When orthorhombic C4OsSc3 (Immm) is calculated with r²SCAN, the surface energy of the lowest termination of the easiest face is 1.93 J/m² and the work function of the lowest termination of the easiest face is 2.15 eV.

When hexagonal Cu6La2Sr (P6/mmm) is calculated with r²SCAN, the surface energy of the lowest termination of the easiest face is 0.21 J/m² and the work function of the lowest termination of the easiest face is 2.79 eV.

We ran r²SCAN on LiSc2Au3 (P4/mmm) and found that its surface energy of the lowest termination of the easiest face is 0.47 J/m² and its work function of the lowest termination of the easiest face is 2.70 eV.

When La3Sb2S (Fddd) is calculated with rev-vdW-DF2, the surface energy of the lowest termination of the easiest face is 0.65 J/m².

When Mn4FeAl5 (P4/mmm) is calculated with r²SCAN, the surface energy of the lowest termination of the easiest face is 1.70 J/m² and the work function of the lowest termination of the easiest face is 4.32 eV.

When hexagonal As3Ge3Ti10 (P-62m) is calculated with r2SCAN+rVV10, the surface energy of the lowest termination of the easiest face is 1.31 J/m² and the work function of the lowest termination of the easiest face is 4.14 eV.

When hexagonal InPtSc (P-62m) is calculated with r²SCAN, the surface energy of the lowest termination of the easiest face is 1.12 J/m² and the work function of the lowest termination of the easiest face is 4.13 eV.

We ran r²SCAN on monoclinic O6Re2Sc (P2_1/c) and found that its surface energy of the lowest termination of the easiest face is 0.93 J/m² and its work function of the lowest termination of the easiest face is 6.73 eV.

When orthorhombic IrMn5 (Cmmm) is calculated with r²SCAN, the surface energy of the lowest termination of the easiest face is 1.79 J/m² and the work function of the lowest termination of the easiest face is 4.65 eV.

We ran r²SCAN on orthorhombic As2Sc7Te2 (Imm2) and found that its surface energy of the lowest termination of the easiest face is 0.48 J/m² and its work function of the lowest termination of the easiest face is 4.15 eV.

When monoclinic Al3Fe3Mn2 (Cm) is calculated with r²SCAN, the surface energy of the lowest termination of the easiest face is 1.87 J/m² and the work function of the lowest termination of the easiest face is 4.45 eV.

When monoclinic N3Sc2Zr (C2/m) is calculated with r²SCAN, the surface energy of the lowest termination of the easiest face is 1.47 J/m² and the work function of the lowest termination of the easiest face is 2.09 eV.